First-principles data

- Mg transport along the coincidence interface of Cu(111) with Ti(0001), 4:3 surface cells in registry, relative rotation 30°, titanium strained by -0.6% and -0.6%: DFT-r2SCAN (remark: this method missed its lab check; an idealized interface) E(substitutional Mg) − E(most stable Mg state there) 0.00 eV, excess energy of the Mg_Cu–V_Cu defect complex over the most favorable Mg state there 0.50 eV, excess energy of interstitial or interstitialcy Mg over the most favorable Mg state there 0.97 eV
- germanium (100)-(2×1) surface passivated with one SH and one H per dimer, SH groups in a line on one side of the dimer row, reaction S-H* + ZnEt2 → S-ZnEt* + C2H6 (first ligand exchange), surface supercell of 1.28 nm²: ωB97M-V//r²SCAN+rVV10 (remark: not checked against measurements) pre-reaction adsorption energy, negative when bound -0.69 eV, reaction energy after desorption of the gaseous product, relative to the separated reactants -1.74 eV, reaction energy at the most stable site found, from separated reactants to separated products -1.89 eV, ΔE_rxn from the separated reactants to the adsorbed products, prior to desorption -2.01 eV, energy of desorption of the gaseous product 0.27 eV
- NbB2 (No. 191), nickel diffusing by the vacancy mechanism, occupying the Nb lattice site, associated with a missing Nb atom: PBEsol on r²SCAN geometries (remark: not checked against measurements) impurity–vacancy binding energy (positive if attractive) -0.04 eV
- amorphous SiBCN with 8% H (modelled as Si28B24N54C8H10), reaction B-C + CH3OH → B-OCH3 + H-C of one molecule with one B-C bond, at one 1.42 Å bond picked for a low product, with the attacked B bonded to 1 N and 1 C, and the leaving C to 1 B and 2 Si at angles of 117° and 125° to the bond: PBE0-D3(BJ) on r²SCAN+rVV10 geometries (remark: the glass is a bond-switching model; this glass's gap and easiest reactions may be those of defects; the molecule splits at another bond first; the attacked bond doesn't fully break) calculated Γ-point electronic gap of the cell in the reaction's final state 3.91 eV
- amorphous GaZnO_x (Ga/Zn = 5/1), Ga atom (bonded to 4 O at 1.84 to 1.90 Å) (the higher in coupling of 2 such), defect-free, melt-quenched sample 7: LAK on r²SCAN geometries (remark: such values missed their lab check; a learned potential made the glass; the sign means little, as η is near 1) ⁷¹Ga QCC (C_Q) 17.5 MHz
- β-Si3N4 (No. 176), silver interstitial, q = -2, S = 1/2, approximate Cs symmetry: DFT-HSE06 (remark: this charge is never the stable one) total net spin on silver atoms 0.15 electrons, total net spin on nitrogen atoms 0.35 electrons, total net spin on silicon atoms 0.49 electrons
- RhAl (Pm-3m), Cu on Rh's site: DFT-r2SCAN QTAIM atomic charge q(Cu) -0.90 e, magnetic moment on the Cu atom 0 μ_B, defect relaxation volume -0.1 Å³, d_min(Cu-Al) 2.56 angstrom, d_min(Cu-Rh) 2.98 angstrom
- reaction Cu(hfac)(vtms)* + H* → Cu(vtms)* + Hhfac* on Al-terminated θ-CuAl2(001) precovered with 13.7 H per nm², 1.83 nm² cell, Hhfac: hexafluoroacetylacetone (enol), hfac: hexafluoroacetylacetonate, vtms: vinyltrimethylsilane, SiC5H12: rev-vdW-DF2 (remark: the surface itself rearranges; the layer rearranges into a higher form than its reference, and a lower one may exist; may include a further rebuilding of the surface) length of the breaking Cu-O bond in the transition state 2.98 angstrom, O-H separation at the saddle point for the nascent bond 1.29 angstrom, transition-state imaginary-mode wavenumber with immobile slab atoms, sign dropped 1301 cm-1, net Bader charge on the adsorbate in the activated complex -3.11 e, zero-point energy correction to the forward activation energy -0.05 eV
- HCl + AlCl2(NH2)(H2O) reaction yielding NH3 + AlCl3(H2O) in water, purely implicit solvation in pure water, undissociated molecules at 1 M: DLPNO-CCSD(T)/CBS//B3LYP-D4 plus ωB97M-V/SMD solvation (remark: checked against only a few measurements) reaction Gibbs energy ΔrG at 25 °C 6.0 kJ mol⁻¹
- defective anatase TiO2 (12 f.u. cell, 4 Ti → P, 1 Ti vacancy), minimum-energy configuration among those examined, symmetry P1, at zero applied stress, ideal anatase axes ordered a ≤ b: PBEsol on r²SCAN+rVV10 geometries (remark: not checked against measurements; the anatase cell is partly reconstructed) average BEC of O along a -2.41 e, mean Born charge of oxygen in the b direction -2.35 e, average dynamical effective charge of oxygen in the c direction -2.23 e
- hydroxylated ZnO(10-10) surface of wurtzite with 3.0 terminal OH, 3.0 bridging OH and 3.0 H2O molecules per nm², O atom (in C5HF6O2; bonded to C, and to Zn of the surface) of reacted hexafluoroacetylacetone (enol) (split into C5HF6O2 (on Zn) and H (on O)), adsorbate coverage of 0.75 per nm²: HSE06 ΔSCF on r²SCAN+rVV10 geometries (remark: not checked against measurements; other products may be lower) O 1s binding energy shift with respect to O bonded to C in Hhfac vapor -2.29 eV
- bare ZrN(100) surface, ordered monolayer of the thiol C6H6S (R-SH → RS* + ½ H2, R = phenyl), molecular coverage 3.82 nm⁻², 2 per periodic cell: rev-vdW-DF2 (remark: this kind of calculation missed its lab check; such changes were mostly too negative) work function shift ΔΦ on coating 0.96 eV
- a-GeSe2, reaction Ge-Se + HF → Ge-F + H-Se of one molecule with one Ge-Se bond, average of 3 typical bonds: r²SCAN+rVV10 (remark: this method missed its lab check on reaction energies; a learned potential made the glass; at some sites it includes a lasting rearrangement of the glass) ΔE_rxn (vs. free molecule + empty glass, negative = favourable) 0.27 eV
- adsorbed H2O2 on rutile SnO2(110) after fluorination to 4.7 terminal plus 4.7 bridging F per nm², intact molecule, surface coverage 0.78 nm^-2: r²SCAN+rVV10 (remark: the gap nearly closes, so it's sensitive to the cell and method) E_def(surface) 0.11 eV, adsorbate strain energy (distortion/interaction analysis) 0.18 eV, interaction energy of the deformed adsorbate and surface -0.95 eV, nonlocal correlation contribution to the adsorption energy (dispersion) -0.16 eV, ZPE change on adsorption 0.07 eV, highest harmonic ν̃ of the adsorbate 3511 cm-1
- ordered Hf0.5Zr0.5O2 (No. 7), carbon substitutional on oxygen neighboring the hydrogen interstitial, O site, 1 Hf + 2 Zr neighbours at a mean 2.11 Å, net moment 0 μB at charge +1 and 1 μB at charge 0: DFT-r2SCAN (remark: a lower electronic state was found; one charge is never the lowest (negative U); one vibration describes it poorly; from an extrapolated curve; such values missed their lab check) Huang-Rhys parameter for charge state 0, from the relaxed geometry of charge state +1 81
- 4H polytype SiC(11-20), adsorbed O coverage 14.9 nm⁻² on the initially clean surface, removal of one surface atom as Si(g), cell area 1.07 nm²: r²SCAN+rVV10 (remark: not checked against measurements; a lower structure may exist; a rebuilt layer, which a real surface needn't reach; an upper bound) removal energy at the easiest site found, with any ligands taken from the surface 7.49 eV
- Hf on W's site in amorphous W64B20N16, mean over sites: DFT-r2SCAN (remark: not checked against measurements; a learned potential made the glass; some hops differ from the host atom's; sites were chosen for an easy hop of the host's atom) vacancy binding energy, Eb, with a neighbouring W vacancy (positive if attractive) 0.93 eV
- a-InGaZnO (In:Ga:Zn = 1:4:1), Ga atom (bonded to 4 O; 3.47 Å from the defect) at an O vacancy (charge 0; the missing O was bonded to 3 Ga; nearest metals Ga at 1.4 Å, Ga at 1.7 Å, Ga at 2.4 Å, Ga at 3.5 Å and In at 3.6 Å): HSE06 on r²SCAN geometries (remark: such values missed their lab check; a learned potential made the glass) ⁷¹Ga QCC (C_Q) -12.2 MHz
- amorphous GaZnO_x (Ga/Zn = 1/5), 11 O atoms (those within 4 Å of the defect) at an O vacancy holding one H (charge +1; as H on metal; the missing O was bonded to 4 Zn; nearest metals Zn at 1.8 Å, Zn at 1.9 Å, Zn at 2.6 Å, Zn at 2.7 Å and Zn at 3.1 Å): DFT-r2SCAN (remark: not checked against measurements; a learned potential made the glass; without the cell's charged background, about 0.2 eV higher per unit of positive charge) mean initial-state O 1s core-level shift (CLS) in binding energy vs. the same atoms without the defect 0.00 eV
- Mo(Ar) Σ3 (112)/[1-10] symmetric tilt grain boundary, bcc Mo host with Ar at the boundary, one impurity atom per 0.73 nm²: RPBE (remark: the same calculation in r2SCAN missed its lab check) segregation energy at the preferred site with respect to the substitutional position in bulk Mo (negative = exothermic) -0.59 eV
- 6-coordinate surface site on α-AlF3(01-12), reaction Al* + 3 F* + CF3COOH(g) → Al vacancy + AlF2(CF3COO)(g) + HF(g) at a top Al atom (originally bonded to 6 F), cell area 1.92 nm²: rev-vdW-DF2//r²SCAN+rVV10 (remark: r2SCAN+rVV10 missed its lab check on which materials etch) overall energy of reaction per atom etched 4.66 eV
- amorphous SiO2 with 4.1 Si-CH3 per nm², band of the symmetric Si-C stretch of CH3 bonded to Si (one mode per cell), simulation cell of 1.5 nm²: DFT-PBEsol (remark: such values missed their lab check in r2SCAN+rVV10; one small patch, and a learned potential made the glass; less sure, as it couples to atoms that were held) harmonic vibrational wavenumber ν̃ 677 cm-1
- the reaction RhCl(CO)* → RhCl* + CO* on Rh(211) precovered with 15.0 O per nm², 1.07 nm² cell: rev-vdW-DF2 (remark: this method missed its lab check on clean surfaces' barriers; the search may have missed a lower arrangement of the layer; it binds differently on the clean surface) change in transition-state energy from the clean surface, with both energies relative to the gas 3.74 eV
- hydroxylated monoclinic ZrO2(-111), with 4.5 bridging OH per nm², intact adsorbed (3-aminopropyl)triethoxysilane, coverage 0.75 per nm²: r²SCAN on r²SCAN+rVV10 geometries (remark: a bond of the surface opens) change in the vacuum energy level from the adsorbate-free to the adsorbate-covered surface -0.90 eV
- diffusion of the pair of substitutional As and a vacancy on Si sites in bulk C11b MoSi2: RPBE (remark: not checked against measurements) migration energy 0.83 eV
- amorphous GaZnO_x (Ga/Zn = 1/1), O atom (bonded to 2 Ga and 1 Zn; 1.71 Å from the defect) at interstitial H (charge -1; as a hydroxyl; nearest metals Zn at 2.4 Å, Ga at 2.5 Å, Ga at 2.6 Å, Zn at 2.7 Å and Ga at 3.0 Å): LAK on r²SCAN geometries (remark: such values missed their lab check; a learned potential made the glass; metals trap two of the electrons; includes a lasting rearrangement of the glass) nuclear quadrupole coupling constant C_Q of ¹⁷O 3.66 MHz
- clean Si(001)-2×1, band of the umbrella of SiH3 bonded to C (mixed with the antisymmetric deformation of SiH3 bonded to C; one mode per cell) at the reacting site after the step SiH4(g) → SiH3* + H* (at the two atoms of one dimer (bare Si and bare C)), 2.4 nm² cell: rev-vdW-DF2 (remark: another conformer than in r2SCAN+rVV10; the product may have lower forms) harmonic vibrational wavenumber ν̃ 893 cm-1
- zircon (ZrSiO4), nitrogen substitutional on oxygen neighboring a nitrogen substitutional on oxygen, charge +1, spin 1/2, about C1 symmetry, nucleus: Si with 3 O at 1.60 to 1.61 Å and 1 N at 1.78 Å, 1.78 Å from the atom with the most spin: DFT-HSE06 (remark: a lower, rearranged state exists; the isotropic part lacks core polarization) smallest-magnitude principal value of the ²⁹Si hyperfine tensor 19.8 MHz, intermediate-magnitude principal value of the ²⁹Si hyperfine tensor 21.5 MHz, largest-magnitude principal component of A(²⁹Si) 21.8 MHz
- ScF3(100) at its fivefold site, reaction Sc(C2H5)* + F* + Zn(C2H5)2(g) → Sc(C2H5)2* + ZnF(C2H5)(g) at a top Sc atom (originally bonded to 5 F), 1.62 nm² cell: ωB97M-V//r²SCAN+rVV10 (remark: not checked against measurements; includes a rearrangement of the surface) ligand-uptake reaction energy 1.24 eV
- Ga on Al's site near the interface of amorphous Al2O3 on amorphous In3GaZn2O8, 1.2 Å into the amorphous Al2O3 from interface 2, at a site bonded to 4 O: DFT-r2SCAN (remark: one site in one model; shallow levels aren't counted) lowest-formation-energy charge state across the whole amorphous In3GaZn2O8 band gap 0.00 e
- antipolar o-ZrO2 (Pbca) with 3.12% Be cation substitution compensated by 1.56% vacancies on the O sublattice, on a (111) polar-phase template at -2% epitaxial strain, in its own energetically favored orientation, one Zr31BeO63 quasirandom configuration: r²SCAN+rVV10 (remark: not checked against measurements) calculated band gap (counting any defect levels) 4.21 eV
- NbSi2 (No. 180), gold diffusing by the vacancy mechanism, Si-site species + V_Si pair, chemical-potential range cut off by elemental precipitation or spontaneous vacancies, stability against other compounds not imposed: RPBE on r²SCAN geometries (remark: the same calculation in r2SCAN missed its lab check; diffusion in real samples may be far faster) Q with thermal equilibrium vacancies (Nb-rich limit) 2.12 eV, Q with thermal equilibrium vacancies (Si-rich limit) 2.91 eV